Computed values

- MoH2Cp2 adsorbed on Mo(321) precovered with 10.8 O per nm², slab cell with a surface area of 1.67 nm²: rev-vdW-DF2 (remark: an adsorbate's ring lies on the surface, and has nearly left its metal; an adsorbed state may be short-lived; it may split as it lands) shortest bond from adsorbate Mo to surface Mo 2.60 Å, shortest bond from adsorbate C to surface Mo 2.13 Å, shortest bond from adsorbate H to surface Mo 1.90 Å, longest C-C bond length within the adsorbate 1.52 Å, longest Mo-C bond length within the adsorbate 2.44 Å, longest Mo-H bond length within the adsorbate 2.14 Å
- MoO2Cl2 adsorbed on Si-terminated Mo3Si(110) precovered with 7.4 CH3 per nm², 1.35 nm² cell: rev-vdW-DF2 (remark: the surface itself rearranges; the layer rearranges into a higher form than its reference, and a lower one may exist; the layer has a lower arrangement that the search missed) shortest bond from adsorbate Mo to surface Mo 2.46 Å, shortest bond from adsorbate Mo to surface Si 2.76 Å, shortest bond from adsorbate Cl to surface Si 2.38 Å, shortest bond from adsorbate O to surface Si 1.76 Å, shortest bond from adsorbate O to surface Mo 2.18 Å, longest Mo-Cl bond length within the adsorbate 2.51 Å